Computed values

With r2SCAN+rVV10, we obtain for a freestanding (001)-oriented monoclinic Hf0.5Zr0.5O2 (P21/c) thin film with a thickness of 6 cation layers (alternate Hf and Zr planes, 2×1 cell, no passivation, 2 Gd for Hf and 1 V_O per 53 Å² of cell area, dopants in the topmost cation layer of the face with the lower vacuum level before doping) (remark: not checked against measurements) a mean effective coordination number of Gd of 4.75, a mean bond length of Gd of 2.239 Å, a mean Bader charge of Gd of 2.08 e, a shortest distance from Gd to Gd of 4.11 Å, a shortest distance from Gd to O vacancy of 2.23 Å and a mean change in the bond vectors far from the dopants of 0.02 Å.